Calculated properties

| Crystal | Symmetry | System | Functional | Lowest optical phonon at the zone centre (negative if imaginary) [cm⁻¹] | Mean electronic relative permittivity | Long-wavelength refractive index (mean over directions) | Birefringence (extraordinary less ordinary index) |
|---|---|---|---|---|---|---|---|
| sodium lutetium sulfide | R-3m | -3% biaxial strain in the (0001) plane | DFT-r2SCAN | 129.1 | 4.966 | 2.229 | -0.282 |